Computed values

When triclinic C13H12Cl2N4OPb [P-1, no. 2] is calculated with r2SCAN+rVV10, the number of electrons in occupied 6s states per Pb atom is 2.0, the occupied Pb 6s band center relative to the valence band maximum is -5.57 eV, the number of electrons in occupied 6p states per Pb atom is 1.0, the occupied Pb 6p band center relative to the valence band maximum is -2.61 eV, the number of electrons in occupied 2p states per C atom is 2.7 and the occupied C 2p band center relative to the valence band maximum is -5.36 eV. We ran r2SCAN+rVV10 on monoclinic CuPdBr6 [C2/m, no. 12] and found that its NN Cu–Br separation is 2.44 Å and its NN Pd–Br separation is 2.48 Å. When tetragonal YFe4As2 [P42/mnm, no. 136] is calculated with DFT (r2SCAN), the Y-site Vzz is 1.76 ×10²¹ V/m², the Y-site field-gradient asymmetry parameter is 0.28, the Fe-site Vzz is 1.70 ×10²¹ V/m², the Fe-site field-gradient asymmetry parameter is 0.15, the As-site Vzz is 4.27 ×10²¹ V/m² and the As-site field-gradient asymmetry parameter is 0.37. When Mg3Si6P8 [P4332] is calculated with DFT (r2SCAN), the V/N is 21.1 Å3/atom. We ran DFT (r2SCAN) on rhombohedral YMgAg4Al2 [R-3m, no. 166] and found that its Re εr at 633 nm wavelength is -9.3 and its imaginary permittivity ε″ at 633 nm is 10. We ran DFT (r2SCAN) on Fr2Bi2O5 [P1] and found that its ΔEf is -1.28 eV per atom. We ran DFT (r2SCAN) on orthorhombic BaSi2O2N2 [Cmc21, no. 36] and found that its O-site Vzz is 3.01 ×10²¹ V/m², its O-site field-gradient asymmetry parameter is 0.40, its magnitude of e²qQ/h at the O site is 1.86 MHz, its highest nuclear quadrupole resonance frequency of oxygen is 0.543 MHz, its N-site Vzz is -3.62 ×10²¹ V/m² and its N-site field-gradient asymmetry parameter is 0.07. We ran DFT (r2SCAN) on BaRhIn [Pnma] and found that its number of electrons in occupied 5p states per In atom is 2.1 and its normalized first moment of the occupied In 5p projected density of states about EF is -2.39 eV. When tetragonal Sc2Pt9Zn [P4/mmm, no. 123] is calculated with DFT (r2SCAN), the Sc-site Vzz is -0.10 ×10²¹ V/m², the Sc-site field-gradient asymmetry parameter is 0.00, the magnitude of e²qQ/h at the Sc site is 0.537 MHz, the highest nuclear quadrupole resonance frequency of scandium is 0.115 MHz, the Zn-site Vzz is 0.26 ×10²¹ V/m² and the Zn-site field-gradient asymmetry parameter is 0.00. When Nb9O21(PO4) [C2] is calculated with DFT (r2SCAN), the incompressibility K is 168 GPa. We ran DFT (r2SCAN) on Sr5NbN5 [Pbcm] and found that its E_hull is 0.0 meV/atom, its cohesive energy is 4.67 eV per atom and its crystal density is 4.74 g/cm³. We ran r2SCAN+rVV10 on RbK2TlCl4 [P2/m] and found that its ΔE(VB1–VB2) is 0.87 eV. When TiMnCo2Ir2Ga2 [P-4m2] is calculated with DFT (r2SCAN), the number of electrons in occupied 5d states per Ir atom is 8.1, the normalized first moment of the occupied Ir 5d projected density of states about EF is -3.33 eV, the number of electrons in occupied 4s states per Ga atom is 1.2, the normalized first moment of the occupied Ga 4s projected density of states about EF is -7.78 eV, the number of electrons in occupied 4p states per Ga atom is 2.6 and the normalized first moment of the occupied Ga 4p projected density of states about EF is -4.08 eV. We ran DFT (r2SCAN) on tetragonal Sc2WRh5B2 [P4/mbm, no. 127] and found that its 3d-projected local density of states at the Fermi level per eV per scandium atom is 0.26, its 5d-projected local density of states at the Fermi level per eV per tungsten atom is 1.52, its 4d-projected local density of states at the Fermi level per eV per rhodium atom is 0.59 and its 2p-projected local density of states at the Fermi level per eV per boron atom is 0.20. When cubic Li6ZnF8 [Fm-3m, no. 225] is calculated with DFT (r2SCAN), the electron band mass is 0.74 m_0. When orthorhombic Ca6BiSb3 [Cmc21, no. 36] is calculated with r2SCAN+rVV10, the crystal density is 3.78 g/cm³.